Formula & Space group & Case & Functional & Remark & Result \\
\hline
Hf3Zr4N7 & R3 & P substituting for N (site 2 of 3), 1 in 14 & SCAN & - & density of states within about 0.4 eV of the Fermi level 0.332 states/eV per atom \\
CaGe5Pt2SiSr & Amm2 & - & r²SCAN & - & calculated band gap 0.0 eV \\
MgRhZr2 (110) & P4mm & slab thickness = 9.1 Å & r²SCAN & - & work function 3.9 eV \\
Ba2H6Mg & Fm-3m & - & GGA-PBEsol & - & formation energy -0.5 eV per atom \\
LaP4ScY2 & P2/m & Va_Sc⁰ center, 32-atom cell, μ_i = μ_i(pure element) & AM05 & doubtful: it includes the strain energy of another functional's geometry & formation energy 6.5 eV \\
CuNiSe8Zn4 & F-43m & - & GGA-PBEsol & - & formation energy -0.2 eV per atom \\
BaGa2Si2 & Cmcm & (100) surface, 8.5 Å film & GGA-PBEsol & - & work function 3.5 eV \\
Ag4Sn (110) & I4/m & slab thickness = 13.8 Å & GGA-PBEsol & - & work function 4.2 eV \\
N2S2Sr5 & C2/m & - & HSE & - & calculated band gap 1.7 eV \\
Al2NiY & Cmmm & - & HSE & - & calculated band gap 0.0 eV \\
AlCo2Si2 & P-3m1 & Sb_Si center, site fraction 1/18 & r²SCAN+SOC & doubtful: it includes the strain energy of another functional's geometry & substitution energy 1.7 eV \\
BiCa2O6Sn & R3 & Ca_i⁰ center, 30-atom cell, μ_i = μ_i(pure element) & DFT-LDA & doubtful: it includes the strain energy of another functional's geometry & formation energy -3.9 eV \\
Ti2Co3Al & P4/mmm & neutral Co vacancy (next to 4 Al and 4 Ti), 24-atom cell, from the pure elements & DFT-LDA & doubtful: it includes the strain energy of another functional's geometry & formation energy 1.7 eV \\
monoclinic C5Nb6 & - & Na_Nb center (site 1 of 2), site fraction 1/18 & MACE-MPA-0 (machine-learned potential) & - & substitution energy 3.8 eV \\
AlHf3N & Cmcm & Pb_Hf center (14-fold site), site fraction 1/18 & r²SCAN & - & density of states within about 0.4 eV of the Fermi level 0.501 states/eV per atom \\
ClSbSe & C2/m & 2D slab, 4 monolayers & HSE06+D3 & - & calculated band gap 1.6 eV \\